At the r2SCAN with semicore states level, an O atom (bonded to 2 In, 1 Ga and 1 Zn at 1.83 to 2.21 Å) in InGaZnO4 quenched into the amorphous state at 270 K ps⁻¹ (defect-free, melt-quenched sample 1) (remark: such values missed their lab check; a learned potential made the glass) shows a ¹⁷O C_Q of -2.67 MHz.